At the r2SCAN molecular dynamics level, the recoil ejection of AlF2 from the surface of initially bare Al(110), then modified (added F: 4.4 per nm²) (kick along the outward normal to the group AlF2 as a whole, which has 2 Al-F bonds to the surface and whose Al lies 1.43 Å below the highest atom, 0.90 nm² cell at 0 K) (remark: not checked against measurements) shows a residual outward E_trans of escaped AlF₂ (est., E_recoil = 9.124 eV) of 1.19 eV and a residual outward E_trans of escaped AlF₂ (est., E_recoil = 10.2 eV) of 3.36 eV.